We ran PET-OMat-S (machine-learned potential) on BiRbSe2 (#166) and found that its mean atomic volume is 33 Å³/atom.

We ran HISS on TiGeSi (C2/m) and found that its calculated band-gap energy is 0.0 eV.

We ran PET-OMat-S (machine-learned potential) on CoNbSi (#216) and found that its longitudinal wave velocity of the polycrystalline aggregate is 7.057 km s⁻¹, its shear sound speed (polycrystalline) is 3.781 km s⁻¹ and its θD from the mean sound velocity is 509.8 K.

We ran PBEsol+D3(BJ)-ATM on Al2Se5 (#87) ((001)-plane biaxial strain: +1%, cell clamped out of plane) (remark: doubtful: the k-points may have missed a band edge, or a crossing of bands) and found that its calculated band-gap energy is 1.7 eV.

We ran DFT-PBEsol on Ag2As2BaCa (#164) ((11-20)-plane biaxial strain: +2%, cell clamped out of plane) and found that its lowest optical phonon frequency at Γ (imaginary shown as negative) is 34.48 cm⁻¹.

When AlGeMg2P (#11) is calculated with DFT-HSE06, the N(E) within ~0.2 eV of EF is 0.090 states/eV per atom.

When Sr3Ga2O6 (I4/mmm) is calculated with SevenNet-0 (machine-learned potential), the elastic constant C44 is 52.97 GPa and the Voigt-Reuss-Hill Poisson ratio ν_VRH is 0.302.

We ran DFT-r2SCAN on S2SeTeZn4 (#12) and found that its mean atomic volume is 19 Å³/atom.

We ran DFT-HSE06 on Bi3Cs3SSe3Te2 (#8) and found that its calculated band-gap energy is 1.6 eV.

When CaF6Mn (#148) (-4.5% [0001] uniaxial strain) is calculated with DFT-r2SCAN (remark: doubtful: two programs disagree under PBEsol), the lowest optical phonon frequency at Γ (imaginary shown as negative) is 100.1 cm⁻¹.

We ran DFT-r2SCAN on Al4NP3 (#38) and found that its cell parameter a is 3.669 Å, its b-axis length is 7.378 Å, its c is 10.37 Å, its volumetric mass density is 2.543 g cm⁻³, its mean nearest-neighbor separation is 2.143 Å and its shortest Al–X distance (X in the first shell) is 1.971 Å.

When Sc6Sn2N (Fm-3m) is calculated with SevenNet-0 (machine-learned potential) (remark: without LO-TO splitting), the highest-frequency Γ mode without LO–TO splitting is 329 cm⁻¹.

We ran DFT-r2SCAN on HO4Rb3Se (#215) and found that its lowest optical phonon frequency at Γ (imaginary shown as negative) is 33.90 cm⁻¹, its average high-frequency dielectric constant is 2.414, its directionally averaged long-wavelength refractive index is 1.554 and its birefringence (ne − no) is 0.000.

We ran SevenNet-0 (machine-learned potential) on AlC2CsO3S3 (#1) and found that its mean atomic volume is 20 Å³/atom.

When Hf2S2Se4Zr (#12) (-3% (001) biaxial strain) is calculated with rVV10 (remark: without LO-TO splitting), the highest-frequency Γ mode without LO–TO splitting is 304 cm⁻¹.

We ran DFT-r2SCAN on MgSb2 (#33) and found that its total (electronic + ionic) dielectric constant is 10.

We ran DFT-PBEsol on LuTaO4 (I-4m2) (remark: doubtful) and found that its me* is 0.48 mₑ.

We ran SOGGA11 on Au2BCIn2Ni4 (#139) and found that its formation enthalpy is 0.1 eV per atom.

We ran PET-OMat-S+D3(BJ) (machine-learned potential) on K5P2Rb (#156) (+0.75% (0001) biaxial strain) and found that its mean atomic volume is 35 Å³/atom.

When CaIr2PbSi (#107) (lattice parameters set to CaIr2SiGe values) is calculated with DFT-PBEsol, the calculated band-gap energy is 0.0 eV.

We ran MACE-MPA-0 (machine-learned potential) on AlMn2Mo (#225) ((001)-plane biaxial strain: -4.5%, cell clamped out of plane) and found that its lowest optical phonon frequency at Γ (imaginary shown as negative) is 227.1 cm⁻¹.

We ran PET-OMat-S (machine-learned potential) on Ba4Zn (#87) and found that its lowest optical phonon frequency at Γ (imaginary shown as negative) is 39.28 cm⁻¹.

We ran MS-B86bl on GdO2Sc (#166) (lattice parameters set to LuScO2 values) and found that its largest atomic spin magnetic moment is 6.803 μB.

We ran DFT-r2SCAN on Hf2NbAu (P4/mmm) and found that its N(E) within ~0.4 eV of EF is 0.955 states/eV per atom and its largest normal-mode wavenumber at the simulation cell's Brillouin-zone center is 194.2 cm⁻¹.